Simulation summary

Within rev-vdW-DF2, the reaction HCOOH* → HCO* + OH* on Ir(111) precovered with 1.9 hfac per nm² (1.61 nm² cell, hfac: hexafluoroacetylacetonate) (remark: this method missed its lab check on clean surfaces' barriers) is found to have a forward barrier E$_{a}$,fwd, referenced to the adsorbed reactant of 0.48 eV.

Within rev-vdW-DF2, CH$_{2}$CNH* → CH$_{2}$CN* + H* on Al/Ru-terminated RuAl(110) (remark: this method missed its lab check) is found to have a forward barrier E$_{a}$,fwd, referenced to the adsorbed reactant of 1.30 eV and an E$_{a}$,app (from the gas-phase reactant) of -1.30 eV.

the reaction Cu(Me-amd)* → Cu* + Me-amd* on Al-terminated θ-CuAl2(001) (Me-amd: N,N'-dimethylacetamidinate) was studied in optB88-vdW//rev-vdW-DF2 (remark: the same calculation in rev-vdW-DF2 missed its lab check; the saddle has no imaginary mode on a rigid slab), where its forward barrier E$_{a}$,fwd, referenced to the adsorbed reactant equals 0.21 eV and its E$_{a}$,app (from the gas-phase reactant) equals -4.27 eV.

the reaction MoCp(CO)2(NO)* → MoCp(CO)2* + NO* on Mo(110) precovered with 9.1 NH per nm² (surface cell area 1.75 nm²) was studied in optB88-vdW//rev-vdW-DF2 (remark: the same calculation in rev-vdW-DF2 missed its lab check on clean surfaces' barriers; the layer has a lower arrangement that the search missed; the layer rearranges into a higher form than its reference, and a lower one may exist), where its forward barrier E$_{a}$,fwd, referenced to the adsorbed reactant equals 0.93 eV, its E$_{a}$,app (from the gas-phase reactant) equals -4.08 eV and its TS energy shift, covered minus clean surface, gas-referenced equals 1.35 eV.

Within rev-vdW-DF2, SiH$_{3}$CH$_{3}$* → CH$_{3}$* + SiH$_{3}$* on C54-TiSi$_{2}$(111) (Si-terminated) with 4.4 CH$_{3}$CH(CH$_{3}$)O/nm² preadsorbed (surface cell area 1.36 nm²) (remark: this method missed its lab check on clean surfaces' barriers; the surface itself rearranges; the layer rearranges into a lower form than its reference; an adsorbed state may be short-lived; the layer has a lower arrangement that the search missed; counts from the reactant's rearranged layer; the top may be too high, as its layer is in a higher form than the reactant's; the search may have missed a lower arrangement of the layer) is found to have a forward barrier E$_{a}$,fwd, referenced to the adsorbed reactant of 1.93 eV.

Within RPBE//rev-vdW-DF2, the reaction (CH3)3CNH2* → CH3C(CH2)(CH3)NH2* + H* on Ru(0001) precovered with 9.8 O per nm² (1.02 nm² cell) is found to have a forward barrier E$_{a}$,fwd, referenced to the adsorbed reactant of 1.19 eV and a TS energy shift, covered minus clean surface, gas-referenced of 0.24 eV.

Within rev-vdW-DF2, the surface reaction CoCl$_{2}$(ads) → CoCl(ads) + Cl(ads) on Al/Co-terminated CoAl(110) initially covered with C$_{2}$H$_{5}$ at 5.5 per nm² (surface cell area 0.91 nm²) (remark: this method missed its lab check on clean surfaces' barriers; the layer rearranges into a higher form than its reference, and a lower one may exist; the saddle has no imaginary mode on a rigid slab; the search may have missed a lower arrangement of the layer) is found to have a forward barrier E$_{a}$,fwd, referenced to the adsorbed reactant of 0.05 eV.

AlH(CH$_{3}$)$_{2}$(ad) → Al(CH$_{3}$)$_{2}$(ad) + H(ad) on Al/Ni-terminated NiAl(110) precovered with 7.5 × 10¹⁴ Cl atoms/cm² (surface cell area 0.94 nm²) was studied in optB88-vdW//rev-vdW-DF2 (remark: the same calculation in rev-vdW-DF2 missed its lab check on clean surfaces' barriers; the layer rearranges into a higher form than its reference, and a lower one may exist; the saddle has no imaginary mode on a rigid slab; the saddle is mainly another motion than the bond's breaking), where its forward barrier E$_{a}$,fwd, referenced to the adsorbed reactant equals 0.12 eV and its reverse activation barrier from the separately adsorbed products equals 0.33 eV.

Within rev-vdW-DF2, the reaction CHCC(O)CHCHCC* → CCCHCHCO* + CHC* on Rh(100) (remark: this method missed its lab check) is found to have a forward barrier E$_{a}$,fwd, referenced to the adsorbed reactant of 0.77 eV.

the reaction Hf(NH2)CpCl* → HfCp(NH)Cl* + H* on Hf/N-terminated HfN(100) was studied in RPBE//rev-vdW-DF2 (remark: the barrier may be too low, as DFT didn't follow the whole path), where its forward barrier E$_{a}$,fwd, referenced to the adsorbed reactant equals 0.87 eV.

Within RPBE//rev-vdW-DF2, SiH$_{2}$Cl$_{2}$* dissociating to SiHCl$_{2}$* + H* on Ni/Si-terminated NiSi(111) at 1.9 Me-amd/nm² (1.54 nm² cell, Me-amd: N,N'-dimethylacetamidinate) (remark: an adsorbed state may be short-lived; the barrier may be too high, as the path starts above the reactants' lowest state; the layer rearranges into a higher form than its reference, and a lower one may exist; the search may have missed a lower arrangement of the layer; the saddle is mainly another motion than the bond's breaking) is found to have a forward barrier E$_{a}$,fwd, referenced to the adsorbed reactant of 0.12 eV.

Within rev-vdW-DF2, CHCCHCHC* → CCHCHC* + CH* on Al-terminated Ni$_{2}$Al$_{3}$(10$\bar{1}$1) (remark: this method missed its lab check) is found to have a forward barrier E$_{a}$,fwd, referenced to the adsorbed reactant of 1.36 eV.

Within RPBE//rev-vdW-DF2, the elementary step *SiFI3 → *SiI3 + *F on tetragonal-phase MoSi2(110) with mixed Mo/Si termination (remark: the saddle has no imaginary mode on a rigid slab; it probably has a faster way to split; an earlier saddle may be higher) is found to have a forward barrier E$_{a}$,fwd, referenced to the adsorbed reactant of 0.72 eV and an E$_{a}$,app (from the gas-phase reactant) of -0.74 eV.